With PBEsol, we obtain for the point defect Vac_Pd⁰ (next to 3 Au, 4 Pd and 5 Pt) in Pt3Pd4Au in C2/m (32-atom cell, μi = μi(pure element)) a defect formation enthalpy ΔHf of 1.19 eV.

Calculations on the (001) surface of silver(III) fluoride in Pnma (film thickness 8.4 Å) with HSE06 (remark: doubtful) yield a calculated band-gap energy of 0.58 eV.